1. Al5P2As2Sb (Cm), (010) surface, 6.0 Å film: WC electron affinity 4.97 eV